formula & symmetry & system & functional & remark & highest phonon wavenumber at q = 0 (without LO–TO splitting) [cm-1] \\
\hline
AlAsO4 & P3_121 & - & r²SCAN+D4 & without LO-TO splitting & 1028 \\
Ag3AuTeSe & R3 & under biaxial strain of +1.6% in the (0001) plane, other dimensions fixed & HSE06 & without LO-TO splitting & 203 \\
FeSi-type RuGe & - & ε_[111] = -1%, uniaxial & BEEF-vdW & without LO-TO splitting & 291 \\
LaGa6AlN8 & P-42m & - & PET-OMAD-S (machine-learned potential) & without LO-TO splitting & 710 \\
BaSrCa2Sb2O & I4mm & -3.6% biaxial strain in the (001) plane, other dimensions held & HSE06 & without LO-TO splitting & 331 \\
Nb2TeSe3 & P3m1 & - & rVV10 & without LO-TO splitting & 273 \\
Pb2Zn2BiSbF2 & P4mm & - & r2SCAN & without LO-TO splitting & 209 \\
Fe2Pt & Fd-3m & - & PBEsol & without LO-TO splitting & 338 \\